| Crystal | Symmetry | Case | Theory | Remark | Result |
|---|---|---|---|---|---|
| Sn3SiC4 | P-43m | -1.2% biaxial strain in the (001) plane | PET-OMat-S (machine-learned potential) | - | energy relative to the unstrained structure 3.454 meV atom⁻¹; average of the two in-plane principal stresses (tension taken as positive) -3.180 GPa |
| K₄Cl₃Br | #166 | +3% equibiaxial strain in (0001) | PET-MAD-S 1.6 (machine-learned potential) | - | energy relative to the unstrained structure 4.676 meV atom⁻¹; average of the two in-plane principal stresses (tension taken as positive) 0.719 GPa |
| Zn2NBr | - | sheet, +1% biaxial strain in its plane | LDA | - | energy relative to the unstrained structure 2.338 meV atom⁻¹; mean normal membrane stress (tension positive) 1.425 N/m |
| altaite (PbTe) | - | +2.4% uniaxial deformation along [001], cell otherwise fixed | r²SCAN | - | energy relative to the unstrained structure 6.472 meV atom⁻¹; longitudinal stress in uniaxial tension (+) or compression (−) 2.396 GPa |
| MgZn₃O₄ | #121 | -3% equibiaxial strain in (100) | rigid-ion Morse (force field) | - | energy relative to the unstrained structure 5.946 meV atom⁻¹; average of the two in-plane principal stresses (tension taken as positive) -2.886 GPa |
| Au₃Cu₃Sn₂ | #38 | [100] axis strained uniaxially by +4.5% | r2SCAN+D3(BJ) | doubtful | energy relative to the unstrained structure 4.710 meV atom⁻¹ |
| Ga3AlAs4 | Pm | +4.5% shear strain between [001] and [100] | GGA-PBE | - | energy relative to the unstrained structure 4.802 meV atom⁻¹; shear stress component 1.428 GPa |
| ε-Ag₃Sn | - | -0.75% equibiaxial strain in (001) | PET-OMAD-S (machine-learned potential) | - | energy relative to the unstrained structure 0.701 meV atom⁻¹; average of the two in-plane principal stresses (tension taken as positive) -0.836 GPa |
| Ta₂WMoP₄ | #25 | +1% uniaxial deformation along [100], cell otherwise fixed | PET-OMAD-S (machine-learned potential) | - | energy relative to the unstrained structure 1.281 meV atom⁻¹; longitudinal stress in uniaxial tension (+) or compression (−) 2.755 GPa |
| vacancy-ordered double perovskite Cs2SnCl6 | Fm-3m | -1.5% biaxial strain in the (001) plane | r²SCAN | - | energy relative to the unstrained structure 1.265 meV atom⁻¹; average of the two in-plane principal stresses (tension taken as positive) -0.327 GPa |
| Y₂ScAlN₄ | #166 | +1.5% (10-10) biaxial strain, out-of-plane dimension fixed | GGA-PBE | - | energy relative to the unstrained structure 7.285 meV atom⁻¹; average of the two in-plane principal stresses (tension taken as positive) 6.090 GPa |
| WMoS₄ | #187 | -1% equibiaxial strain in (0001) | rev-vdW-DF2 | - | energy relative to the unstrained structure 3.232 meV atom⁻¹; average of the two in-plane principal stresses (tension taken as positive) -2.938 GPa |